Simulation summary

| compound | space group | system | functional | remark | result | measured |
|---|---|---|---|---|---|---|
| C1 Ge1 Si2 | Cm | - | DFT (PBEsol) | - | volume 15 Å³ per atom | - |
| B2 CsBr | - | - | WC | - | bulk modulus 17 GPa | bulk modulus 15.9 GPa (CsCl structure, 298 K, adiabatic) |
| β-brass (CuZn) | Pm-3m | - | DFT (PBE) | without LO-TO splitting | top optical phonon 209 cm⁻¹ | - |
| Cs1 Cu1 I3 | P63/mmc | - | MACE-MPA-0 (machine-learned potential) | without LO-TO splitting | top optical phonon 105 cm⁻¹ | - |
| VTi2Si6 | Fmmm | - | DFT (PBE) | - | density of states within about 0.2 eV of the Fermi level 0.656 states/eV per atom | - |
| Ni1 Pt1 V1 | Imm2 | - | SCAN | - | computed band gap 0.0 eV | - |
| Hf1 N2 Nb1 | P-3m1 | - | DFT (PBEsol) | - | energy of formation -1.6 eV per atom | - |
| Si2 Sn1 | Fm-3m | - | DFT (PBE) | - | density of states within about 0.2 eV of the Fermi level 0.608 states/eV per atom; mean Fermi velocity 10.64 10⁵ m/s; energy relative to the Imm2 structure 620.0 meV/atom | - |
| Ge3 Sn1 Te4 | Pm | - | DFT-LDA | doubtful: it includes the strain energy of another functional's geometry | energy of formation -0.1 eV per atom | - |
| MnSe | P63/mmc | - | DFT (PBEsol) | not the ground state | spin polarisation near the Fermi level -10.85 %; largest spin moment on one atom 3.452 μB | - |
| Co5 Fe6 Ni1 | Cmmm | biaxial ε∥ = +1%, (001) plane | WC | - | density of states within about 0.4 eV of the Fermi level 0.941 states/eV per atom; spin polarisation near the Fermi level -66.25 %; largest spin moment on one atom 2.787 μB | - |
| YIr5 | P6/mmm | - | DFT (PBEsol) | - | density of states within about 0.2 eV of the Fermi level 1.252 states/eV per atom; shear modulus (Hill average) 114.9 GPa; Young's modulus (Hill average) 300.4 GPa; elastic constant C11 388.8 GPa; elastic constant C12 182.0 GPa; elastic constant C13 168.4 GPa | - |
| Si3CGe2 | Imm2 | +1% uniaxial strain along [010] | PW91 | - | density of states within about 0.2 eV of the Fermi level 0.083 states/eV per atom | - |
| Ba2SrTi3O9 | P4mm | +3% biaxial strain in the (100) plane, other dimensions held | rigid-ion Morse (force field) | doubtful | energy relative to the unstrained cell 23.12 meV/atom; mean in-plane stress, positive in tension 9.037 GPa | - |
| Cu1 O2 Zn1 | P3m1 | - | PBE+U+D3 | - | computed band gap 0.0 eV | - |
| Ba1 O6 Sr1 Zr2 | Cmmm | - | DFT (PBEsol) | - | energy relative to the Amm2 structure -3.20 meV/atom | - |